| Formula | Symmetry | Theory | Remark | Magnetization M [μ_B/atom] |
|---|---|---|---|---|
| ThIrSi$_3$ | #107 | r2SCAN | - | 0.00 |
| LuAsTe | #63 | PBE | - | 0.00 |
| Ca$_3$Al$_2$Si$_3$O$_{12}$ | #230 | HSE06+D3 | - | 0.00 |
| boron subarsenide (B$_6$As) | - | HSE06+D3 | - | 0.00 |
| NaAlTi2GeO8 | Cm | r2SCAN | - | 0.00 |
| Lu$_3$BiV$_4$O$_{16}$ | #115 | r2SCAN | - | 0.00 |
| Ru$_4$SiP | #99 | r2SCAN | the magnetic order is undecided | 0.00 |
| RaBeSe$_2$ | #14 | r2SCAN+rVV10 | - | 0.00 |
| BPSe$_2$S$_2$ | #81 | r2SCAN+rVV10 | - | 0.00 |
| Au$_3$InBi | #9 | r2SCAN+rVV10 | - | 0.00 |
| La$_4$Pb | #87 | r2SCAN+rVV10 | - | 0.00 |
| LaPt3Be2 | P6/mmm | r2SCAN | - | 0.00 |
| Ni2Cu2Al | I4/mmm | PBEsol | - | 0.00 |
| HoNiIn$_2$ | #63 | r2SCAN | 4f moments left out | 0.00 |
| Cu$_4$TiS$_4$ | #121 | HSE06+D3 | - | 0.00 |
| Np$_2$N$_2$Se | #164 | r2SCAN | - | 0.00 |
| Cu$_3$GeS$_3$Br | #6 | r2SCAN | - | 0.00 |
| tetragonal PbWO$_4$ | - | HSE06+D3 | - | 0.00 |
| orthorhombic LaGaO$_3$ | - | r2SCAN | - | 0.00 |
| Li$_3$GdSb$_2$ | #164 | r2SCAN | - | 0.00 |
| HfB2O5 | P21/c | r2SCAN | - | 0.00 |
| UPoO | P4/nmm | r2SCAN | the magnetic order is undecided | 0.67 |
| CeNi2B2C | I4/mmm | r2SCAN | - | 0.09 |
| Tl$_2$CaF$_4$ | #139 | r2SCAN+rVV10 | - | 0.00 |
| Sm$_2$Mo$_2$C$_3$ | #12 | r2SCAN | 4f moments left out | 0.00 |
| CdP$_2$O$_6$ | #15 | r2SCAN | - | 0.00 |
| GeS | #29 | r2SCAN+D4 | - | 0.00 |
| BaMgAs | #129 | PBE | - | 0.00 |
| SrTiRh | P4/nmm | r2SCAN | - | 0.00 |
| YRu$_2$P$_2$ | #139 | LDA | - | 0.00 |
| SrBe$_3$O$_4$ | #190 | r2SCAN+rVV10 | - | 0.00 |
| ScPS4 | C2/m | r2SCAN+rVV10 | - | 0.00 |